First-principles data

| Compound | Case | Method | Remark | 0 K thermochemical threshold energy [eV] |
|---|---|---|---|---|
| gas-phase dissociative electron attachment e⁻ + HfMeCl → HfMe + Cl⁻ | - | B2GP-PLYP-D3(BJ)//ωB97X-D3(BJ) | not checked against measurements | 1.70 |
| gas-phase dissociative electron attachment e⁻ + GaMeF → GaF + CH3⁻ | - | r2SCAN-D4//ωB97X-D3(BJ) | not checked against measurements | 0.88 |
| the gas-phase dissociative electron attachment e⁻ + BHBr → BBr⁻ + H | - | PBE0-D3(BJ)//ωB97X-D3(BJ) | not checked against measurements | 2.57 |
| gas-phase electron–OsOF₂ collision process yielding the OsOF⁺ fragment ion, a neutral F atom and 2 free electrons | - | B2GP-PLYP-D3(BJ)//ωB97X-D3(BJ) | not checked against measurements; a ground state's spin is unsure | 14.27 |
| GaI⁻ formation by electron attachment to gas-phase GaBrI with loss of a neutral bromine atom | - | r2SCAN-D4//ωB97X-D3(BJ) | not checked against measurements | 1.30 |
| gas-phase electron–TeF₅ collision process yielding the TeF₄⁺ fragment ion, a neutral F atom and 2 free electrons | - | r2SCAN-D4//ωB97X-D3(BJ) | not checked against measurements | 13.91 |
| gas-phase dissociative electron capture by [CoCl₂(py)] producing [CoCl₂]⁻ and neutral pyridine | py: pyridine | B2GP-PLYP-D3(BJ)//ωB97X-D3(BJ) | not checked against measurements; spin-contaminated | -1.32 |
| polar dissociation of an isolated SiClBrI₂ molecule to SiClI₂⁺ and Br⁻ by electron impact | - | CCSD(T)//ωB97X-D3(BJ) | not checked against measurements | 7.76 |
| the gas-phase dissociative electron attachment e⁻ + AlH2(OSiH3) → AlH2⁻ + SiH3O | - | PBE0-D3(BJ)//ωB97X-D3(BJ) | not checked against measurements | 4.54 |
| the gas-phase dissociative ionization e⁻ + NbCl5(AsH3) → NbCl4(AsH3)⁺ + Cl + 2 e⁻ | - | r2SCAN-D4//ωB97X-D3(BJ) | not checked against measurements | 10.37 |
| the gas-phase ion-pair formation e⁻ + Hmmp → CH3OCHC(CH3)2OH⁺ + H⁻ + e⁻ | parent molecule: 1-methoxy-2-methyl-2-propanol | CCSD(T)//ωB97X-D3(BJ) | not checked against measurements | 9.70 |
| gas-phase electron–HfOCl₂ collision process yielding the HfCl₂⁺ fragment ion, a neutral O atom and 2 free electrons | - | ωB97M-V//ωB97X-D3(BJ) | not checked against measurements | 14.74 |
| gas-phase dissociative ionization e⁻ + AlMe2(NH2) → AlMe2 + NH2⁺ + 2 e⁻ | - | B2GP-PLYP-D3(BJ)//ωB97X-D3(BJ) | not checked against measurements | 15.73 |
| the gas-phase dissociative ionization e⁻ + SeHMe → SeMe⁺ + H + 2 e⁻ | - | CCSD(T)//ωB97X-D3(BJ) | not checked against measurements | 12.04 |
| gas-phase DEA reaction SnBrI₂ + e⁻ → SnI₂ + Br⁻ | - | B2GP-PLYP-D3(BJ)//ωB97X-D3(BJ) | not checked against measurements | -1.68 |
| gas-phase dissociative ionization e⁻ + SiHMeCl2 → SiHCl2⁺ + CH3 + 2 e⁻ | - | ωB97M-V//ωB97X-D3(BJ) | not checked against measurements | 11.70 |